Task: estimate the PBEsol result for FeCoPtNi in Pmmm (+1.6% uniaxial strain along [001], other dimensions held) (remark: doubtful).
Answer: ⟨v_F⟩ 3.387 10⁵ m/s and σ (uniaxial, tension positive) 5.455 GPa

Task: estimate the PBE+SOC result for C11b tungsten silicide (-2% [100] uniaxial strain).
Answer: DOS near E_F (about ±0.2 eV) 0.098 states/eV per atom

Q: What does HSE06+SOC give for a sheet of TiSSe (keeping the SnSSe lattice)?
A: The calculated energy gap is 1.02 eV.

Task: estimate the PET-OMAD-S (machine-learned potential) result for rubidium tetrachloroplatinate(II) in P4/mmm (keeping the Cs2PtCl4 lattice) (remark: without LO-TO splitting).
Answer: highest Γ-point phonon frequency 330 cm-1